DFT-r2SCAN gives the sodalite-type tetracalcium trialuminate(110) surface an ionization energy of 4.8 eV. DFT-r2SCAN gives the GeSiS4(100) surface in I-4 an ionization energy of 6.3 eV. DFT-r2SCAN predicts that the CuAu-I GaAlAs2(112) surface has an ionization energy of 5.4 eV. r²SCAN+rVV10 predicts that the stannite-type silver zinc tin sulfide(001) surface has an ionization energy of 5.3 eV.